Simulation summary

amorphous SiOₓ with x = 1.75 (modelled as Si40O70), reaction Si-O + HCl → Si-Cl + H-O of one molecule with one Si-O bond, lowest found in a search over such bonds
functional: r2SCAN on r2SCAN+rVV10 geometries
remark: barely checked against measurements; the glass is a bond-switching model; probably about 0.2 eV too low, to judge by coupled cluster on molecules
TS energy (relative to the isolated molecule and bare glass): 0.53 eV